Computed values

- SbI₄ (P4̄3m, No. 215): r²SCAN+rVV10 current spin polarization P (majority minus minority) 0.00 %, rms Fermi velocity 4.85 10⁵ m/s, min. plasma freq. over all directions 2.44 eV, resistivity–mean free path product 40.1 10⁻¹⁶ Ω m², ρλ figure of merit along the optimum axis 40.1 10⁻¹⁶ Ω m², ρλ along the worst axis 40.1 10⁻¹⁶ Ω m²